| Formula | Symmetry | Functional | Remark | Calculated bandgap energy [eV] |
|---|---|---|---|---|
| CuTmS₂ | Pnma, No. 62 | HSE06 | 4f levels left out | 2.66 |
| Co5SiB2 | I4/mcm | r2SCAN | - | 0.00 |
| CdMg₂TeSe₂ | Cmc2₁, No. 36 | DD-r2SCANH with spin-orbit coupling | - | 3.33 |
| Ga₄K₂O₇ | C2/c, No. 15 | an optimally tuned hybrid with spin-orbit coupling | - | 5.69 |